Computed values

Compound  Space group  System  Method  Remark  Formation energy from the elements [eV per atom]  measured
tetragonal Li$_{2}$Pt$_{4}$BiAsO$_{8}$  P4mm  -  SevenNet-0 (machine-learned potential)  -  -0.98  -
tetragonal SrGa$_{4}$  I4/mmm  -  DFT (PBE)  doubtful: it includes the strain energy of another functional's geometry  -0.40  -
monoclinic Cs$_{2}$AuCuO$_{2}$  C2/m  -  MACE-MPA-0 (machine-learned potential)  -  -1.00  -
tetragonal Rb$_{2}$Ca$_{2}$AsSb  P4mm  -  DFT (PBEsol)  -  -0.82  -
rhombohedral Mn$_{2}$Ni$_{4}$CdGa  R$\bar{3}$m  -  MACE-MPA-0 (machine-learned potential)  -  -0.14  -
orthorhombic Ti$_{2}$SiGe  Pmmm  -  DFT (PBEsol)  -  -0.57  -
LaTe2I2  -  sheet  DFT (r2SCAN)  -  -1.30  -
Pb2FeHgO4  P4/mmm  -  WC  doubtful: it includes the strain energy of another functional's geometry  -1.01  -
trigonal Ba$_{2}$TiNbSe$_{6}$  P$\bar{3}$m1  -  DFT (LDA)  -  -1.44  -
LaY2N3  P-3m1  -  MACE-MPA-0 (machine-learned potential)  -  -1.60  -
rhombohedral ZrTaCSi  R3m  -  PET-OMat-S (machine-learned potential)  -  -0.59  -
trigonal TaNbS$_{3}$Se  P3m1  -  rev-vdW-DF2  -  -1.11  -
cubic YGa$_{6}$  Pm$\bar{3}$m  -  rSCAN  -  0.43  -
rhombohedral Ti$_{5}$C$_{2}$N$_{3}$  R$\bar{3}$m  -  DFT (PBE)  doubtful: it includes the strain energy of another functional's geometry  -1.42  -
orthorhombic Hf$_{2}$ZrSiO$_{8}$  Amm2  -  DFT (PBEsol)  -  -3.22  -
tetragonal Mg$_{2}$ZrTiO$_{6}$  I4mm  -  SevenNet-l3i5 (machine-learned potential)  -  -2.73  -
rhombohedral Mn$_{2}$FeTe$_{3}$  R32  -  DFT (PBE)  -  -0.01  -
Hf4Ta2CN5  P-3m1  -  DFT (PBEsol)  -  -1.54  -
orthorhombic RuIr$_{2}$Ni$_{3}$Si$_{3}$  Amm2  -  DFT (PBEsol)  -  -0.59  -
trigonal Sc$_{2}$O$_{3}$  P$\bar{3}$m1  -  DFT (r2SCAN)  doubtful: it includes the strain energy of another functional's geometry  -3.76  Sc2O3 (Ia-3): formation enthalpy = -455.4 kcal/mol (298 K)
orthorhombic WMo  Cmmm  -  DFT (PBEsol)  -  0.00  -
RuPtIr4Si6  I-42m  -  DFT (PBE)  doubtful: it includes the strain energy of another functional's geometry  -0.29  -
AgMgN  P63/mmc  -  DFT (PBE)  -  0.21  -
W3MoS8  P-6m2  -  DFT (LDA)  doubtful: it includes the strain energy of another functional's geometry  -1.12  -
In3Sb  Pmm2  -  DFT (LDA)  -  0.04  -
TaWSe2Te2  P3m1  -  SevenNet-0 (machine-learned potential)  doubtful: it includes the strain energy of another functional's geometry  -0.48  -
cubic TiAg$_{3}$  Pm$\bar{3}$m  -  TPSS  -  0.22  -
Ga4S2SeTe  Fmm2  -  MACE-MPA-0 (machine-learned potential)  -  -0.40  -
cubic CsPbCl$_{3}$  -  -  DFT (PBE)  -  -1.56  -
monoclinic TiNbMoSi$_{6}$  P2  -  DFT (PBEsol)  -  -0.64  -
trigonal Hg$_{3}$S$_{2}$Se  P$\bar{3}$m1  -  WC  doubtful: it includes the strain energy of another functional's geometry  -0.09  -
orthorhombic ZrTiV$_{2}$Si$_{4}$  Pmmm  -  optB88-vdW  doubtful: it includes the strain energy of another functional's geometry  -0.28  -